Calculated properties

In$_{6}$AsSb$_{5}$ [P1, No. 1], point defect Ga$_{In}$ (site 3 of 6), 1/18 substitution; DFT-r2SCAN; a 4.562 Å; length of lattice vector b 9.142 Å; c lattice constant 10.23 Å; avg. dopant–NN distance (4 neighbors) 2.670 Å; atomic volume change ΔΩ/Ω$_{0}$ -1.089 %
Sn$_{3}$PtS$_{8}$ [R-3m, No. 166], freestanding sheet, 2-layer; rev-vdW-DF2; ionization potential (IP) 6.60 eV
SnZnS$_{2}$ [Cm, No. 8], freestanding sheet, 1-layer-thick film; r²SCAN+D3(BJ)-ATM+SOC (remark: doubtful); electron affinity 4.03 eV
In3Al5P6Sb2 [Cm], neutral In vacancy (site 1 of 3), 48-atom cell; MS1; DOS within ~0.4 eV of E$_{F}$ 0.166 states/eV per atom
W$_{3}$B$_{2}$ [P4/mbm, No. 127], (101) surface, 5.6 Å thick film; PET-MAD-S 1.6 (machine-learned potential); E$_{surf}$ 3.54 J m-2
Zr5Ti4Ir4 [I4/m], (101) surface, 7.9 Å film; DFT-r2SCAN; mean nearest-neighbour (NN) spacing 2.567 Å; z$_{max}$ − z$_{min}$ of the slab's atomic positions 6.712 Å; shortest interatomic distance d$_{min}$ 2.424 Å
Mo$_{3}$VTe$_{8}$ [Pmm2, No. 25], neutral point defect v$_{Te}$ (site 3 of 4), 24-atom supercell, elemental reference states; DFT-r2SCAN (remark: doubtful: it includes the strain energy of another functional's geometry); defect formation enthalpy ΔH$_{f}$ 2.08 eV
K$_{3}$NaAu$_{2}$Sb$_{2}$ [Pm, No. 6], point defect Pb$_{Au}$, 1/8 substitution; rev-vdW-DF2 (remark: doubtful: it includes the strain energy of another functional's geometry); substitution energy E$_{sub}$ 1.02 eV
InPd$_{4}$Sb$_{3}$ [Imm2, No. 44]; DFT-PBEsol; DOS within ~0.2 eV of E$_{F}$ 0.472 states/eV per atom; polycrystalline shear modulus in the Voigt-Reuss-Hill approximation 31.06 GPa; Young's modulus (Voigt–Reuss–Hill average) 85.91 GPa; isotropic Poisson ratio (VRH) 0.383; polycrystalline longitudinal sound velocity 4.163 km/s; v$_{t}$ (polycrystal) 1.814 km/s
LaPtSiGe [Amm2, No. 38]; DFT-r2SCAN; E$_{form}$ -1.06 eV/atom
Au$_{2}$CuZn$_{4}$ [R-3m, No. 166]; DFT-HSE06 (remark: doubtful); DOS within ~0.4 eV of E$_{F}$ 0.216 states/eV per atom
Y$_{4}$HfC$_{4}$N [I4/m, No. 87]; PET-OMat-S (machine-learned potential); polycrystalline shear modulus in the Voigt-Reuss-Hill approximation 83.49 GPa; Young's modulus (Voigt–Reuss–Hill average) 208.9 GPa; elastic stiffness coefficient c$_{11}$ 258.9 GPa; elastic stiffness coefficient c$_{12}$ 91.33 GPa; elastic stiffness coefficient c$_{13}$ 77.21 GPa; elastic stiffness coefficient c$_{33}$ 251.8 GPa
Ni$_{4}$AuS$_{8}$ [F-43m, No. 216], point defect In$_{Au}$, 1/4 substitution; DFT-r2SCAN; DOS within ~0.4 eV of E$_{F}$ 0.556 states/eV per atom
BaAg$_{2}$GaSn [P4/nmm, No. 129]; CHGNet 0.3.0 (machine-learned potential); volume 25.9 Å^3/atom
Zr2Pt2SiGe [Pmn21]; rSCAN (remark: doubtful: it includes the strain energy of another functional's geometry); E$_{form}$ -1.14 eV/atom
In$_{2}$Ga$_{2}$STe$_{5}$ [Cm, No. 8], neutral point defect Ga$_{i}$, 30-atom supercell, elemental reference states; r²SCAN+SOC (remark: doubtful: it includes the strain energy of another functional's geometry); defect formation enthalpy ΔH$_{f}$ 1.14 eV
Ga$_{8}$NP$_{7}$ [R3, No. 146], neutral point defect P$_{Ga}$ (site 1 of 4), 32-atom supercell, elemental reference states; PET-OMAD-S (machine-learned potential); defect formation enthalpy ΔH$_{f}$ 1.19 eV
L12 TiRh$_{3}$, point defect Cu$_{Rh}$, with 16.7% copper; DFT-r2SCAN; DOS within ~0.4 eV of E$_{F}$ 0.793 states/eV per atom
ScAg$_{3}$As$_{2}$O$_{7}$N [P1, No. 1], intermediate pair configuration; GW (G₀W₀@r²SCAN); computed largest E$_{g}$ near the Fermi energy 1.421 eV; computed HOMO-LUMO gap 1.421 eV
RaMnTeO6 [P312], neutral Ra interstitial, 27-atom cell; DFT-PBEsol; total spin magnetic moment of the cell 7.03 μ_B; largest on-site spin moment 2.185 μ_B
MnFe$_{2}$Pt [I4/mmm, No. 139], point defect Cu$_{Fe}$, 1/18 substitution; DFT-PBEsol (remark: not the ground state); DOS within ~0.4 eV of E$_{F}$ 1.128 states/eV per atom; spin polarization near E$_{F}$ -0.91 %; total spin magnetic moment of the cell 74.98 μ_B; largest on-site spin moment 3.131 μ_B
Ti$_{3}$MoCo$_{2}$Si$_{2}$Ge [Pm, No. 6]; SevenNet-0 (machine-learned potential); θ$_{D}$^el 348.5 K
Fe$_{2}$Rh$_{6}$B [Fm-3m, No. 225]; PET-OMat-S (machine-learned potential); polycrystalline longitudinal sound velocity 5.817 km/s; v$_{t}$ (polycrystal) 2.767 km/s; θ$_{D}$^el 392.4 K
Zr2Ta2Rh [I4/mmm], (110) surface, 7.0 Å film; DFT-HSE06 (remark: doubtful: it includes the strain energy of another functional's geometry); E$_{surf}$ 2.16 J m-2